DFT results

WC predicts that the (10-10) surface of Co3Pd [P63/mmc] (8.9 Å film) has a magnetic moment of 1.49 μB/atom.
DFT-PBEsol predicts that the (1 1 1) face of Mn2Rh6B (manganese rhodium boride) [Fm-3m] (17.9 Å film) has a magnetic moment of 0.80 μB/atom.
DFT-HSE06 gives the (010) surface of CaMnF6 [C2/m] (14.3 Å film) a magnetic moment of 0.38 μB/atom.
DFT-PBEsol predicts that NiAgPd2In [Cm] has a magnetic moment of 0.18 μB/atom.
DFT-PBEsol predicts that a (100) film of ScMnSi (scandium manganese silicide) (about 8 Å thick (on the ordered crystal's own axes), with Fe for the outermost Mn) has a magnetic moment of 0.62 μB/atom.
DFT-PBEsol predicts that the (1 1 0) face of Fe4Ge (iron germanide) [I4/m] (8.7 Å film) has a magnetic moment of 1.83 μB/atom.
DFT-r2SCAN gives the (0 1 0) face of La2RuFeSi4 (lanthanum ruthenium iron silicide) [Amm2] (10.5 Å film) (remark: doubtful) a magnetic moment of 0.19 μB/atom.
DFT-PBEsol predicts that Ir2YO6 [P-31m] has a magnetic moment of 0.32 μB/atom.
HISS predicts that InRuCo2C (indium ruthenium cobalt carbide) [Cmmm] has a magnetic moment of 0.54 μB/atom.
HISS predicts that the (0 1 0) face of Cs2K2OsO4 (cesium potassium osmium oxide) [C2/m] (6.4 Å film) has a magnetic moment of 0.22 μB/atom.
DFT-r2SCAN gives the (110) surface of V4Fe5Ga [P4/mmm] (8.0 Å film) (remark: doubtful) a magnetic moment of 0.42 μB/atom.
HISS predicts that the (10-11) face of CdCo2F6 (cadmium cobalt fluoride) [P-31m] (13.2 Å film) has a magnetic moment of 0.67 μB/atom.